rhombohedral ordered Hg0.2Zn0.8Te in R3m, at a pressure of 1.5 GPa | DFT-HSE06 | change in volume: -3.013 %
trigonal InGa3Te3S in P3m1, at a pressure of 1 GPa | r2SCAN+D3(BJ) | change in volume: -3.471 %
trigonal AlB2P3 in P3m1, at a pressure of 2.5 GPa | DFT-PBEsol | change in volume: -2.121 %
trigonal TiSnPtSe6 in P312, at a pressure of 3 GPa | r2SCAN+rVV10 | change in volume: -8.080 %
rhombohedral Zr4CN3 in R-3m, at a pressure of 6 GPa | DFT-r2SCAN | change in volume: -2.241 %
tetragonal ordered BeSe0.4Te0.6 in I-4m2, at a pressure of 6 GPa | DFT-r2SCAN | change in volume: -7.460 %
hexagonal zinc(II) sulfide (ZnS) in P6_3mc, at a pressure of 5 GPa | DFT-r2SCAN | change in volume: -5.471 %
wurtzite BeTe in P63mc, at 1 GPa | DFT-r2SCAN | change in volume: -1.614 %
TaRu5Si4 in P4/mmm, at 8 GPa | DFT-r2SCAN | change in volume: -2.689 %
rhombohedral Ti3S3Se2Te in R3, at a pressure of 1 GPa | r2SCAN+D3(BJ) | change in volume: -2.799 %
rhombohedral Ni5AuSn6 in R-3, at a pressure of 8 GPa | DFT-r2SCAN | change in volume: -5.632 %
rhombohedral lead metastannate (PbSnO3) in R-3, at a pressure of 3 GPa | DFT-r2SCAN | change in volume: -9.899 %
tetragonal Li2HgBr4 in I-42m, at a pressure of 1 GPa | DFT-r2SCAN | change in volume: -6.295 %
tetragonal BaTiN2 in I-42d, at a pressure of 10 GPa | DFT-r2SCAN | change in volume: -8.390 %
MgZnSe2 in P-4m2, at 2 GPa | DFT-r2SCAN | change in volume: -3.140 %
BaIn2Ga2 in I4/mmm, at 2 GPa | DFT-r2SCAN | change in volume: -3.781 %